Within WC, NiAs-type SeTi(112̄0) surface [P6₃/mmc] (film thickness 6.7 Å) is found to have a density of states within about 0.2 eV of the Fermi level of 0.752 states/eV per atom.

Within AM05, ordered Mg₂RhSn₀.₅Ge₀.₅ [P6̄m2] is found to have a density of states within about 0.2 eV of the Fermi level of 0.355 states/eV per atom.

Within SevenNet-l3i5 (machine-learned potential), a neutral Al vacancy (site 3 of 3) in InGa2Al3P6 [P3m1] (48-atom cell, from the pure elements) is found to have a formation energy of 3.7 eV.

A Cl dopant on a F site (Cl(F)) (5-fold site) in F₅FrMnRb [Pmmm] (1 out of 20) was studied in r2SCAN+rVV10, where its net spin moment of the cell equals 0.000 μB and its largest spin moment on one atom equals 3.398 μB.

Within DFT-PBEsol, AgCo₇ [Cm] is found to have a volume of 11 Å³ per atom.

BiNi₂P₂Sb [P2₁] was studied in PBEsol+DMFT, where its largest lasting moment of a d shell in the paramagnet equals 0.032 μB, its largest instantaneous moment of a d shell equals 1.019 μB and its mass enhancement of the quasiparticles equals 1.101.

Within DFT-PBEsol, a neutral P antisite on the As site (P(As)) (site 1 of 3) in Al₆As₃PSb₂ [Pm] (24-atom host supercell, chemical potentials taken from the elemental phases) is found to have a formation energy of -0.2 eV.

A neutral missing Br atom (v(Br)) in BaBr₂F₈ [I4̄] (periodic cell with 44 atoms) was studied in DFT-PBEsol, where its net spin moment of the cell equals 3 μB and its largest spin moment on one atom equals 0.561 μB.

MgTi2Rh3 [P4/mmm] was studied in WC, where its density of states within about 0.4 eV of the Fermi level equals 0.791 states/eV per atom.

Au substituting for In in wurtzite InAs [P63mc] (1 in 18) was studied in PET-OMat-S (machine-learned potential), where its substitution energy equals 1.4 eV.

A neutral Te antisite on the Re site (Te(Re)) in HfRe₃S₄Te₄ [R3m] (periodic cell with 24 atoms) was studied in optB86b-vdW, where its density of states within about 0.4 eV of the Fermi level equals 0.471 states/eV per atom.

Cs₂Hg₂SnTe₄(010) surface [C2/m] (film thickness 9.4 Å) was studied in r2SCAN+rVV10, where its electron affinity equals 3.0 eV.